Simulation summary

formula, space group, system, functional, remark, result
HfSnSe4, P-3m1, "Sb substituting for Sn, 1 in 4", PBE+D3(BJ), "doubtful: the moment doesn't fit the electron count, so bands are partly filled on this k-mesh", calculated HOMO-LUMO gap 0.000 eV
ordered PtGe0.5Si0.5, "P21/m, monoclinic", -, PET-OMat-S (machine-learned potential), -, enthalpy of formation -0.6 eV/atom
wurtzite magnesium telluride(10-10) slab, "P63mc, hexagonal", thickness t = 7.9 Å, DFT-LDA, -, γ_surf 0.4 J m⁻²
ordered Hf0.25Ti0.75, -, "slab model of the (0001) surface, thickness ≈ 9 Å, In substituted for the outermost Hf", DFT (PBEsol), -, average nearest-neighbor distance 2.765 Å; thickness between the outermost atoms 7.483 Å; dNN between a substituted site and the rest of the film 3.007 Å
S2ScTl, "P63/mmc, hexagonal", "mercury atom occupying a scandium lattice site, doped at 1 in 8, biaxially strained by +1% in the (0001) plane", DFT (PBEsol), -, substitutional energy 5.7 eV
Ga2AsBi, P3m1, "(11-20) surface, 6.5 Å film", DFT-LDA, -, electron affinity 4.6 eV
ordered InP0.5As0.5, "C222, orthorhombic", "sulfur atom occupying an arsenic lattice site, biaxially strained by +1% in the (110) plane ({100} in cubic notation), substituted fraction 1/8", PBE+D3, -, calculated HOMO-LUMO gap 0.000 eV
PtSeTe, P-3m1, "(10-10) surface, 10.2 Å film", PET-OMAD-S (machine-learned potential), -, γ_surf 0.7 J m⁻²
ordered Mg0.2Zn0.8S(1 0 0) slab, "Imm2, orthorhombic", thickness t = 5.7 Å, DFT (r2SCAN), -, ionization potential (IP) 6.3 eV
Al3As2P, "I-4m2, tetragonal", "neutral arsenic-on-aluminum antisite defect (next to 4 As), supercell of 54 atoms", DFT (PBEsol), -, average nearest-neighbor outward relaxation at the defect site 0.120 Å; largest displacement magnitude among host-lattice atoms 0.121 Å
BaMg2Sb2(10-11) slab, "P-3m1, trigonal", thickness t = 7.4 Å, DFT-LDA, -, calculated Eg 1.0 eV
CdMnTe2, "Cmmm, orthorhombic", "iodine atom occupying a tellurium lattice site (next to 4 Cd and 2 Mn), 1 out of 16", DFT-LDA, doubtful: it includes the strain energy of another functional's geometry, substitutional energy -0.8 eV
GeS3Sc2Te, "Imm2, orthorhombic", -, DFT-LDA, -, enthalpy of formation -1.3 eV/atom
Se4SnTi, "C2/m, monoclinic", -, vdW-DF-cx, -, mean density of states in a window of roughly ±0.2 eV centred on EF 0.348 states/eV per atom
GeSi4, C2/m, "(100) surface, 11.3 Å film, hydrogen-capped", rSCAN, -, electron affinity 3.6 eV
ordered In0.5Ga0.5N, "Cm, monoclinic", -, DFT (PBE), -, lattice constant a 12.49 Å; lattice parameter b 3.390 Å; lattice parameter c 5.911 Å; density ρ 6.380 g/cm^3; average nearest-neighbor distance 2.024 Å; β (conventional cell) 117.8 °